Computed values

r²SCAN run on Zr5In2C3 [R-3m] finished: second-order elastic constant C11 = 294 GPa, second-order elastic constant C12 = 71.8 GPa, second-order elastic constant C13 = 66.5 GPa, second-order elastic constant C33 = 250 GPa, second-order elastic constant C44 = 85.4 GPa, second-order elastic constant C14 = 0.6 GPa